crystal  system  functional  remark  result
gas-phase reaction ZrF(OMe)3 → ZrF(OMe)2 + OMe  -  a collision-limit estimate on r2SCAN-D4//PBE0-D3(BJ)  not checked against measurements  upper-bound log10 k(p→∞) at 200 °C, with k in s⁻¹ -30.3; upper-bound log10 k(p→∞) at 300 °C, with k in s⁻¹ -21.6; upper-bound log10 k(p→∞) at 400 °C, with k in s⁻¹ -15.4
gas-phase reaction Zr(OMe)4(NMe3) → Zr(OMe)4 + NMe3  -  a collision-limit estimate on ωB97M(2)//PBE0-D3(BJ)  not checked against measurements  upper-bound log10 k(p→∞) at 200 °C, with k in s⁻¹ 9.9; upper-bound log10 k(p→∞) at 300 °C, with k in s⁻¹ 11.3; upper-bound log10 k(p→∞) at 400 °C, with k in s⁻¹ 12.2
gas-phase reaction [Y(NHMe)3]2 → 2 Y(NHMe)3  -  a collision-limit estimate on ωB97M(2)//PBE0-D3(BJ)  not checked against measurements  upper-bound log10 k(p→∞) at 400 °C, with k in s⁻¹ 0.0
gas-phase reaction HfBr(OMe)3 → Hf(OMe)3 + Br  -  a collision-limit estimate on PBE0-D3(BJ)  not checked against measurements  upper-bound log10 k(p→∞) at 200 °C, with k in s⁻¹ -31.5; upper-bound log10 k(p→∞) at 300 °C, with k in s⁻¹ -22.9; upper-bound log10 k(p→∞) at 400 °C, with k in s⁻¹ -16.8
gas-phase reaction AlH2Me → AlH2 + Me  -  a collision-limit estimate on PBE0-D3(BJ)  not checked against measurements  upper-bound log10 k(p→∞) at 200 °C, with k in s⁻¹ -19.2; upper-bound log10 k(p→∞) at 300 °C, with k in s⁻¹ -12.9; upper-bound log10 k(p→∞) at 400 °C, with k in s⁻¹ -8.4
gas-phase reaction LaCp2Ph → LaCp2 + Ph  -  a collision-limit estimate on ωB97M-V//PBE0-D3(BJ)  not checked against measurements  upper-bound log10 k(p→∞) at 200 °C, with k in s⁻¹ -17.7; upper-bound log10 k(p→∞) at 300 °C, with k in s⁻¹ -11.1; upper-bound log10 k(p→∞) at 400 °C, with k in s⁻¹ -6.6
gas-phase reaction InMe2Et → InMeEt + Me  -  a collision-limit estimate on r2SCAN-D4//PBE0-D3(BJ)  not checked against measurements  upper-bound log10 k(p→∞) at 400 °C, with k in s⁻¹ -0.9
gas-phase reaction MgCp(SiMe3) → MgCp + SiMe3  -  a collision-limit estimate on CCSD(T)//PBE0-D3(BJ)  not checked against measurements  upper-bound log10 k(p→∞) at 400 °C, with k in s⁻¹ -1.1
gas-phase reaction HfCl3(OPh) → HfCl3 + OPh  -  a collision-limit estimate on PBE0-D3(BJ)  not checked against measurements  upper-bound log10 k(p→∞) at 200 °C, with k in s⁻¹ -28.1; upper-bound log10 k(p→∞) at 300 °C, with k in s⁻¹ -19.9; upper-bound log10 k(p→∞) at 400 °C, with k in s⁻¹ -14.1
gas-phase reaction Ti(NHtBu)(OMe)3 → Ti(OMe)3 + NHtBu  -  a collision-limit estimate on ωB97M-V//PBE0-D3(BJ)  not checked against measurements  upper-bound log10 k(p→∞) at 200 °C, with k in s⁻¹ -13.3; upper-bound log10 k(p→∞) at 300 °C, with k in s⁻¹ -7.3; upper-bound log10 k(p→∞) at 400 °C, with k in s⁻¹ -3.2
gas-phase reaction AlMeCl2(thf) → AlMeCl2 + THF  thf: tetrahydrofuran  a collision-limit estimate on CCSD(T)//PBE0-D3(BJ)  not checked against measurements  upper-bound log10 k(p→∞) at 200 °C, with k in s⁻¹ 4.5; upper-bound log10 k(p→∞) at 300 °C, with k in s⁻¹ 7.0; upper-bound log10 k(p→∞) at 400 °C, with k in s⁻¹ 8.8